DFT (PBEsol) run on Lu2MgO4 in Imma, #74 finished: CBM effective mass = 0.36 mₑ
DFT (PBEsol) run on PbNa2GeCl6 in R3, #146 (remark: doubtful) finished: CBM effective mass = 0.82 mₑ
hybrid DFT (HSE06) run on YRa2SbO6 in Fm-3m, #225 finished: CBM effective mass = 0.36 mₑ
DFT (r2SCAN) run on La3O4At in P4/mmm, #123 finished: CBM effective mass = 1.42 mₑ
mTASK run on Nb3Ta3Li2O16 in C2, #5 finished: CBM effective mass = 1.65 mₑ
HLE17 run on AuK2As in Cmcm, #63 finished: CBM effective mass = 0.48 mₑ
DFT (r2SCAN) run on PbSi4C5 in P3m1, #156 finished: CBM effective mass = 0.39 mₑ
rVV10 run on Bi2As3P3S12 in Pm, #6 finished: CBM effective mass = 0.29 mₑ
MGGAC run on WScN3 in P21/m, #11 finished: CBM effective mass = 0.75 mₑ
r2SCAN+rVV10 run on Sn2Zn2SSe3 in R3m (remark: doubtful: the gap is so narrow that the bands may be inverted) finished: CBM effective mass = 0.57 mₑ
DFT (PBEsol) run on Al2InP2As in Imm2, #44 finished: CBM effective mass = 0.33 mₑ
DFT (PBEsol) run on In2SeS in P2/m, #10 (remark: doubtful: it relaxed to a cell whose proportions differ from the given one's by over 8%) finished: CBM effective mass = 0.28 mₑ
DFT-LDA run on Li2RbF3 in I4/mmm, #139 finished: CBM effective mass = 0.56 mₑ
DFT (PBEsol) run on Sn2SrCa2O7 in I4/mmm, #139 finished: CBM effective mass = 0.34 mₑ
DFT (PBEsol) run on AgLiTe in Cmme, #67 finished: CBM effective mass = 0.70 mₑ
DFT (r2SCAN) run on SnTiAl4O10 in Amm2, #38 finished: CBM effective mass = 4.34 mₑ